Computed values

Compound	Space group	Method	Plasma frequency ω_p [eV]	Root mean square (RMS) electron velocity on the Fermi surface [×10⁵ m/s]	ρ_0λ product [×10⁻¹⁶ Ω m²]	Plasma frequency along the direction where it is lowest [eV]	Largest intraband plasma frequency [eV]	Electrical resistivity times electron mean free path (ρ·λ) for transport along the best axis [×10⁻¹⁶ Ω m²]
Zr3TaN2	Cmcm	DFT-r2SCAN	4.01	5.08	16.0	3.20	5.19	9.55